DFT results

When CdHgZn2S4 (space group No. 121) (+2% [001] uniaxial strain) is calculated with HSE06, the calculated band gap is 1.99 eV.
When TiRh (space group P4/mmm) (+1% biaxial strain in the (001) plane) is calculated with PBEsol, the calculated band gap is 0.00 eV. Experiment gives unstrained TiRh (phase not stated) a band gap of 0 eV (a metal, no gap).
We ran LDA on Sn2Cd3Se2Te3 (space group No. 44) (in the Sn2Ge3Se2Te3 lattice) and found that its calculated band gap is 0.00 eV.
We ran optB86b-vdW on ZrTiGe2O8 (space group No. 82) ((001) in-plane biaxial strain of +2.4%) and found that its calculated band gap is 2.32 eV.